First-principles data

OFR2 run on intermetallic IrRhZnAl (F4̄3m), biaxially strained by -0.8% in the (110) plane finished: electronic DOS in a window of about ±0.2 eV centered on the Fermi energy = 0.248 states/eV per atom, average Fermi velocity = 9.157 10⁵ m/s, strain energy = 2.561 meV atom⁻¹, mean biaxial stress (tension positive) = -3.579 GPa